Computed values

| formula | symmetry | system | theory | remark | result |
|---|---|---|---|---|---|
| HfIr3 | Pm-3m | r2SCAN structure | r²SCAN | - | mean Fermi velocity 6.26 ×10⁵ m/s |
| amorphous indium gallium zinc oxide with an atomic ratio of In:Ga:Zn = 1:3:6 | - | Zn atom (neighbours O at 1.95, 1.96 and 2.20 Å; nearest metal Zn at 2.72 Å; 1.81 Å from the defect) with the most spin in its sphere at an O vacancy (charge +1; the missing O was bonded to 1 Ga and 3 Zn; nearest metals Zn at 1.8 Å, Zn at 2.1 Å, Zn at 2.3 Å, Ga at 2.7 Å and Zn at 2.9 Å) | r²SCAN | a learned potential made the glass; this form is never the stable one in HSE06 | net s spin on the atom (in its PAW sphere) 0.079 electrons; net p spin on the atom (in its PAW sphere) 0.065 electrons; net d spin on the atom (in its PAW sphere) 0.004 electrons |
| gas-phase ligand-exchange reaction Al(CH3)2Cl + AlI3 → Al(CH3)2I + AlClI2 | - | - | collision-limit rate theory on PW6B95-D3(BJ)//ωB97X-D3(BJ) | not checked against measurements; no saddle was found, and the real rate may be far lower | log10 of an upper bound on the rate constant in cm³ molecule⁻¹ s⁻¹ (100 °C, high-pressure limit) -10.0; log10 of an upper bound on the rate constant in cm³ molecule⁻¹ s⁻¹ (200 °C, high-pressure limit) -9.8; log10 of an upper bound on the rate constant in cm³ molecule⁻¹ s⁻¹ (300 °C, high-pressure limit) -9.7; log10 of an upper bound on the rate constant in cm³ molecule⁻¹ s⁻¹ (400 °C, high-pressure limit) -9.7 |
| initially unpassivated tungsten (110) surface with hydrogen adsorbed to an areal density of 3.5 atoms/nm² | - | 0.85 nm² cell | rev-vdW-DF2//r²SCAN+rVV10 | r2SCAN+rVV10 missed its lab check on level shifts | work function 4.92 eV; change in work function from the unmodified surface -0.07 eV |
| amorphous SiO2 with one OH group per six Si atoms (Si36O75H6 model) | - | one N2 molecule | transition-state theory on rev-vdW-DF2 on r²SCAN+rVV10 geometries | not checked against measurements; the glass is a bond-switching model; uncertain by an order of magnitude or more; a real film may be far more permeable; in some cells the top is approximate, as no saddle converged, or the barrier is only a lower bound for its path | log10 of the permeability in mol/(m s Pa) (dilute gas, 25 °C, median over 5 cells) -28.9; log10 of the permeability in mol/(m s Pa) (dilute gas, 200 °C, median over 5 cells) -23.6; log10 of the permeability in mol/(m s Pa) (dilute gas, 400 °C, median over 5 cells) -20.9 |
| gas-phase reaction Nb2Br10 → 2 NbBr5 | - | - | PBE0-D3(BJ) | not checked against measurements | dissociation enthalpy at 298 K 55.1 kJ/mol; reaction entropy at 298 K and 1 bar 194 J/(mol K) |
| an extra H atom in amorphous Cu50Zr50 | - | mean over cells, without zero-point energy | PBEsol on rescaled r²SCAN geometries | the same calculation in r2SCAN missed its lab check on diffusion barriers; a learned potential made the glass | solution energy at the most stable site (per atom, from H2 gas) -0.99 eV |
| 16-formula-unit rutile TiO2 cell containing 1 Mg in place of Ti and 1 more in interstitial positions | - | lowest arrangement found, stress-free, space group Cm, the ideal rutile cell's axes a ≤ b, single domain at 0 K and fixed strain | LDA | the same calculation in r2SCAN+rVV10 missed its lab check; the rutile cell can't hold a distortion that may lower it; undoped rutile TiO2 comes out much too soft | lowest principal static permittivity 50.2; middle principal static permittivity 73.0; highest principal static permittivity 85.9 |
| otherwise bare Ge(001)-2×1 with one Sn atom paired with the first atom in its dimer | - | reaction H* + H* → H2(g) (recombinative desorption) at neighbouring atoms of two dimers in one row (Ge-H and Ge-H), 2.56 nm² cell | transition-state theory on RPBE//r²SCAN+rVV10 | r2SCAN+rVV10 missed its lab check on barriers | log10 of the rate constant of crossing the barrier in s⁻¹ (300 °C) 2.3; log10 of the rate constant of crossing the barrier in s⁻¹ (400 °C) 3.9; log10 of the rate constant of crossing the barrier in s⁻¹ (500 °C) 5.2 |
| the aqueous cleavage of the Si-N bond of Si(NH2)F2-NHSiH3 (a cluster model of silicon nitride) by HF with H3O⁺ | - | 3 further explicit waters, etchant at 1 mol/L, its parts already together, associative path | PBE0-D3(BJ)/SMD//B3LYP-D4 | this method missed its lab check | Gibbs energy of the third intermediate relative to the separated reactants (adduct, 25 °C) -45.9 kJ/mol; Gibbs energy of the fourth transition state relative to the separated reactants (Si-F forms and 2 H transfers, 25 °C) -18.1 kJ/mol; Gibbs energy of the fourth intermediate relative to the separated reactants (adduct, 25 °C) -87.2 kJ/mol; Gibbs energy of the fifth transition state relative to the separated reactants (Si-N breaks, 25 °C) -44.6 kJ/mol; Gibbs energy of the product complex relative to the separated reactants (25 °C) -102.6 kJ/mol |
| fluorite calcium fluoride | - | diffusion of Ca-site Cu via Ca vacancies, path: the lowest for long-range travel, charge -2 | PBEsol | a rival form or path lies close; the supercell may bias an open shell's anisotropy; not checked against measurements | lowest principal value of the saddle's elastic dipole less the ground state's orientation average (positive if it expands the crystal) -0.8 eV; middle principal value of the saddle's elastic dipole less the ground state's orientation average (positive if it expands the crystal) 5.2 eV; highest principal value of the saddle's elastic dipole less the ground state's orientation average (positive if it expands the crystal) 13.3 eV |
| clean (110) facet of Mo | - | MoO2Cl2 adsorbed on a full inhibitor layer of C6H6 (bound by C6H6 → C6H5* + ½ H2; 2.6 per nm²), 1.54 nm² cell | r²SCAN+rVV10 | it binds more strongly between the inhibitors | shortest distance from the molecule's Mo to an inhibitor's C 2.22 Å; shortest distance from the molecule's O to the surface's Mo 1.88 Å; height of the precursor's Mo above the undisturbed layer's top heavy atom 1.2 Å; net Bader charge of the adsorbed molecule -0.85 e |
| unsupported ultrathin film of alpha-phase Al2O3 (corundum, R-3c) consisting of 7 cation layers parallel to (0001) | - | indexed on a 4.8 × 4.8 × 13.0 Å cell, 2×2 cell, bare, doped with 1 Y for Al per 78 Å² cell, dopants in the middle layers | r²SCAN+rVV10 | not checked against measurements | mean effective coordination number of Y 5.5; mean bond length of Y 2.131 Å; mean Bader charge of Y 2.18 e; mean change in the bond vectors far from the dopants 0.02 Å |
| polar orthorhombic (Pca21) ZrO2 with Ca on 3.12% of the cation sites and Mo on 3.12% of the cation sites | - | stress-free, one quasi-random Zr30CaMoO64 cell | r²SCAN+rVV10 | - | effective coordination number of Ca 6.8; mean bond length of Ca 2.302 Å; effective coordination number of Zr 6.7; mean bond length of Zr 2.143 Å; effective coordination number of Mo 5.9; mean bond length of Mo 1.956 Å |
| Si-N bond-breaking reaction in wet etching of silicon nitride (modeled as a SiF3-N(SiH3)2 cluster) by aqueous HF2⁻ with NH4⁺ | - | 3 further explicit waters, etchant at 1 mol/L, its parts already together, associative path | PBE0-D3(BJ)/SMD//B3LYP-D4 | this method missed its lab check; rough, as its top isn't a saddle; ωB97M-V's Si-N barriers are far below those from measured etch rates | Gibbs energy barrier at 25 °C (largest rise from the reactants or any minimum reached first) 36.5 kJ/mol; log10 of the Eyring rate per bond in s⁻¹ (25 °C, 1 mol/L of preassociated etchant) 6.4 |
| gallium zinc oxide (amorphous, 2 Ga per 1 Zn) | - | O atom (bonded to 1 Ga and 2 Zn; 3.49 Å from the defect) at interstitial H (charge -1; as a hydroxyl; nearest metals Ga at 2.5 Å, Ga at 2.5 Å, Zn at 2.9 Å, Ga at 3.0 Å and Ga at 3.2 Å) | LAK on r²SCAN geometries | such values missed their lab check; a learned potential made the glass; metals trap two of the electrons, and in HSE06 such forms are almost never as stable as charge +1; includes a lasting rearrangement of the glass; the sign means little, as η is near 1 | quadrupole coupling C_Q of ¹⁷O 4.08 MHz |
| CO2* → CO* + O* on Ir(111) precovered with 3.9 C/nm² | - | 1.03 nm² cell | harmonic transition-state theory on RPBE//rev-vdW-DF2 | the search may have missed a lower arrangement of the layer | log10 of the backward rate constant in s⁻¹ (300 °C, per site at unit coverages) 2.3; log10 of the reaction probability per collision from the gas (300 °C, if the layer doesn't block it) -17.2 |
| AlH2(EtCp) adsorbed on Al/Co-terminated CoAl(110) | - | - | detailed balance with unit sticking on optB88-vdW//rev-vdW-DF2 | the same calculation in rev-vdW-DF2 missed its lab check on binding energies; some starts fell apart, so it may be short-lived | log10 of the desorption rate constant in s⁻¹ (200 °C) -18.8; log10 of the desorption rate constant in s⁻¹ (300 °C) -12.0; log10 of the desorption rate constant in s⁻¹ (400 °C) -7.3 |
| Pt(MeCp)Me3 adsorbed on bare monoclinic HfO2(-111) | - | coverage 0.76 per nm², intact | rev-vdW-DF2//r²SCAN+rVV10 | not checked against measurements | adsorption energy (negative if bound) -0.86 eV |
| an isolated pair of neutral He and Mg atoms | - | lowest electronic state found, relative to the separate atoms | scalar-relativistic LDA | not checked against measurements | interaction energy (3.25 Å apart) 0.006 eV |
| 5-layer stack of BN in Ab Ca Ab Bc Ca stacking | - | sites lettered from the bottom, anions in capitals | r²SCAN+rVV10 | not checked against measurements | valence band maximum relative to the vacuum above (at 0.95 of the way from Γ to K) -5.770 eV; share of the valence band maximum on layer 1 from the bottom 14 %; share of the valence band maximum on layer 2 from the bottom 78 %; share of the valence band maximum on layer 3 from the bottom 7 %; share of the valence band maximum on layer 4 from the bottom 0.00 %; share of the valence band maximum on layer 5 from the bottom 0.00 % |
| dissociation of an isolated TiF2Cl2 molecule into TiF2Cl and Cl⁻ upon capture of a free electron | - | - | CCSD(T)//ωB97X-D3(BJ) | not checked against measurements; some of this molecule's thresholds have a large triples correction | thermochemical threshold energy at 0 K 0.47 eV |
| Ca-Zr co-doped wurtzite GaN with 8.33% Ca and 8.33% Zr on the cation sites | - | stress-free, one quasi-random Ga40Ca4Zr4N48 cell, single domain | r²SCAN+rVV10 | not checked against measurements | elastic constant C11 296 GPa; elastic constant C12 134 GPa; elastic constant C13 110 GPa; elastic constant C33 296 GPa; elastic constant C44 78 GPa |
| NiAl (nickel monoaluminide) | Pm-3m, cubic | suspended (111)-oriented film, 0.41 nm in thickness,, 5 atomic layers, both faces Al-terminated, 300 K, current along [1-21] | RPBE on rescaled r²SCAN geometries | not checked against measurements | ballistic conductance per width (Fermi level shifted by -0.2 eV) 5.90 G₀/nm; ballistic conductance per width (Fermi level shifted by -0.1 eV) 5.55 G₀/nm; ballistic conductance per width (Fermi level shifted by +0.1 eV) 4.04 G₀/nm; ballistic conductance per width (Fermi level shifted by +0.2 eV) 3.45 G₀/nm |